First-principles data

Formula; System; Method; Remark; Result
amorphous In-Ga-Zn oxide (In:Ga:Zn = 4:1:1); "O atom (bonded to 3 In; 2.99 Å from the defect) at interstitial H (charge -1; as H on metal; nearest metals Ga at 1.6 Å, In at 2.8 Å, In at 3.1 Å, In at 3.3 Å and Ga at 3.3 Å)"; HSE06 on r2SCAN geometries; "such values missed their lab check; a learned potential made the glass; usually not the lowest form at this charge"; C_Q(¹⁷O) 6.48 MHz
gaseous Zr(CF3)Cl3; name: trichloro(trifluoromethyl)zirconium; G0W0@ωB97X-D3(BJ)//ωB97X-D3(BJ); not checked against measurements; "binding energy of occupied level 1, counted from the highest, with levels of like energy grouped 11.4 eV; binding energy of occupied level 2, counted from the highest, with levels of like energy grouped 12.4 eV; binding energy of occupied level 3, counted from the highest, with levels of like energy grouped 12.7 eV; binding energy of occupied level 4, counted from the highest, with levels of like energy grouped 13.2 eV; binding energy of occupied level 5, counted from the highest, with levels of like energy grouped 13.9 eV; binding energy of occupied level 6, counted from the highest, with levels of like energy grouped 15.1 eV"
Rh(Me-amd) adsorbed on Si-terminated MnP-type RhSi(011) (axes b < a < c) precovered with 15.2 Si per nm²; 1.58 nm² cell, Me-amd: N,N'-dimethylacetamidinate; optB88-vdW//rev-vdW-DF2; the same calculation in rev-vdW-DF2 missed its lab check on clean surfaces; "formation energy relative to Rh(s), CH4(g), NH3(g) and H2(g) 1.76 eV; change in E_ads with respect to the pristine surface (positive = less strongly bound) -1.07 eV"
H-saturated Si(111) (one H per top Si) after 5.2 nm⁻² of exchange, Br replacing H; one impact of a neutral 25 eV Ar atom, incident along the normal, aimed at a point 0.1 Å from the highest Si atom, on a line that passes 0.11 Å from H 1.5 Å above the top and 0.10 Å from Si at the top, slab at 0 K, at the moment of the greatest force on the projectile; PBEsol on r2SCAN geometries; "not checked against measurements; one trajectory, not a mean"; P.E. w.r.t. the resting slab and a non-interacting projectile 6.88 eV
reaction NiCp(NO)* + H* → Ni(NO)* + CpH* on Ni/Si-terminated NiSi(111) precovered with 2.6 H per nm²; 1.16 nm² cell; harmonic transition-state theory on rev-vdW-DF2; "this method missed its lab check on clean surfaces' barriers; the layer rearranges into a higher form than its reference, and a lower one may exist; a lower path, on which other bonds change too, may exist; only an estimate, as no saddle converged; may be too fast, as any rise to the separated fragments isn't counted; further bonds break past the saddle"; "log10 of the forward rate constant in site⁻¹ s⁻¹ at 200 °C and unit coverages -6.3; log10 of the forward rate constant in site⁻¹ s⁻¹ at 300 °C and unit coverages -2.8; log10 of the forward rate constant in site⁻¹ s⁻¹ at 400 °C and unit coverages -0.3"
fluorinated (001)-oriented m-HfO2 slab with 7.6 bridge-bonded F atoms per nm²; "surface Hf atom (bonded to 4 O and 2 F, and to Cl of the adsorbate; 0.9 Å below the adsorbate-free surface's top heavy atom) beside reacted HCl (split into Cl (on Hf) and H (on O)), coverage 0.95 per nm²"; HSE06 ΔSCF on r2SCAN+rVV10 geometries; "its lab check passed, but had no case like this; one of several forms of this termination; the surface is metastable, as it has a lower form; its calibration, in a metal, may not carry over; other products may be lower; less sure for a transition metal in a compound"; Hf 4f7/2 binding energy (referenced to the vacuum level of the adsorbate-free surface, calibrated to one measured line) 23.10 eV
aluminium nitride; substitutional chromium on the aluminum site (Cr_Al), charge -1, 4 unpaired electrons, no free-carrier scattering, 1e20 defects/cm³, averaged over directions; HSE06 (partly with r2SCAN force constants) + T-matrix and Boltzmann transport; "the same calculation in r2SCAN missed its lab check on dopants that give free carriers; the defect's scattering is probably a little low; leaves out scattering by the defect's spin or reorientation"; "lattice thermal conductivity (LTC) at T = 200 K 201 W/mK; lattice thermal conductivity (LTC) at T = 400 K 111 W/mK; lattice thermal conductivity (LTC) at T = 600 K 79.2 W/mK"
indium monophosphide; substitutional tungsten on the indium site (W_In), in its lowest form at each charge; HSE06; a doubtful electronic state; "hydrostatic strain-induced shift in formation energy for charge state q = 0 at ΔV/V = -1.5% -65 meV; hydrostatic strain-induced shift in formation energy for charge state q = 0 at ΔV/V = +1.5% 64 meV; strain-induced shift in formation energy under -2% in-plane biaxial strain on (001), charge state q = 0 -102 meV; strain-induced shift in formation energy under +2% in-plane biaxial strain on (001), charge state q = 0 63 meV; formation energy change ΔE_form of the defect in charge state 0 (uniaxial stress ∥ [110], -1% strain) -25 meV; formation energy change ΔE_form of the defect in charge state 0 (uniaxial stress ∥ [110], +1% strain) 23 meV"
amorphous In-Zn oxide (In:Zn = 1:3); "O atom (bonded to 2 In and 2 Zn; to 2 In and 1 Zn without the defect; 3.36 Å from the defect) at interstitial H (charge +1; as a hydroxyl; nearest metals Zn at 2.4 Å, Zn at 2.4 Å, Zn at 2.5 Å, Zn at 2.5 Å and In at 3.0 Å)"; HSE06 on r2SCAN geometries; "such values missed their lab check; a learned potential made the glass; includes a lasting rearrangement of the glass"; C_Q(¹⁷O) -3.59 MHz
Ge vacancy near the interface of pseudomorphic Si on Si0.75Ge0.25(001); 7.5 Å into the Si0.75Ge0.25 from interface 1, at a site bonded to 2 Ge + 2 Si; HSE06; "one site in one model; this method missed its lab check"; isotropic 73Ge hyperfine parameter at the most spin-polarized atom in charge state -1 -194.3 MHz
F/Al(100) at a coverage of 9.4 atoms/nm²; recoil ejection of AlF from the surface, kick along the outward normal to the group AlF as a whole, which has 4 Al-F bonds to the surface and whose Al lies 2.09 Å below the highest atom, 1.27 nm² cell at 0 K; r2SCAN molecular dynamics; "not checked against measurements; may be off, as the trajectory didn't conserve energy well"; estimated kinetic energy of outward center-of-mass motion of escaped AlF2 for a recoil of 10.63 eV 0.51 eV
gaseous OsH3; name: osmium trihydride; binary-encounter-Bethe (BEB) theory on G0W0 levels//ωB97X-D3(BJ); not checked against measurements; "Maxwellian-averaged ionization rate coefficient at an electron temperature of 2 eV 5.9e-16 m³/s; Maxwellian-averaged ionization rate coefficient at an electron temperature of 3 eV 3.7e-15 m³/s; Maxwellian-averaged ionization rate coefficient at an electron temperature of 5 eV 1.9e-14 m³/s; Maxwellian-averaged ionization rate coefficient at an electron temperature of 10 eV 8e-14 m³/s"
intermediate of the gas-phase oxidative addition NbHCp2 + SiH4 → NbH2(SiH3)Cp2; triplet, with both the old and the new bonds; ωB97X-D3(BJ); -; "Si–H distance (bond broken in the reaction) 1.73 Å; MBO of the Si–H bond that breaks in the reaction 0.43; r(Nb–Si) for the bond made in the reaction 2.65 Å; niobium-silicon bond order from Mayer analysis for the bond that the reaction forms 0.53; r(Nb–H) for the bond made in the reaction 1.80 Å; niobium-hydrogen bond order from Mayer analysis for the bond that the reaction forms 0.53"
a single Mg adatom at an A step (with a square microfacet) of Au(111); -; PBEsol; "the same calculation in r2SCAN+rVV10 missed its lab check on metal adatoms; the adatom is metastable, as it's lower once it enters or rearranges the surface"; adsorption energy at the step foot, relative to the free atom (negative = bound) -3.007 eV
As on In's site near the interface of HfO2 on In-terminated InAs(001); 0.9 Å into the InAs from interface 2, the lower cation-terminated (001) face of InAs against HfO2, at a site bonded to 2 As + 2 O, Fermi level at the VBM of InAs, against grey As and tetragonal In; HISS; "one site in one model; a hybrid's energy for a metal is a doubtful reference; not checked against measurements"; "defect formation energy E_f for q = +2 -0.11 eV; defect formation energy E_f for q = +1 0.83 eV; defect formation energy E_f for q = 0 1.57 eV"
(0001) slab in vacuum with 7 cation layers cleaved from bulk wurtzite AlN (space group P6_3mc); 2×2 cell, with 3 × (OH⁻ added on the positive face and H⁺ added on the negative face), doped with 1 Ga for Al per 33 Å² cell, dopants in the outermost cation layer at the polarization's positive face; r2SCAN+rVV10; not checked against measurements; "mean change on doping in the bond vectors of cation layer 1, counted from the polarization's positive face 0.07 Å; mean change on doping in the bond vectors of cation layer 2, counted from the polarization's positive face 0.03 Å; mean change on doping in the bond vectors of cation layer 3, counted from the polarization's positive face 0.01 Å; mean change on doping in the bond vectors of cation layer 4, counted from the polarization's positive face 0.00 Å; mean change on doping in the bond vectors of cation layer 5, counted from the polarization's positive face 0.00 Å; mean change on doping in the bond vectors of cation layer 6, counted from the polarization's positive face 0.00 Å"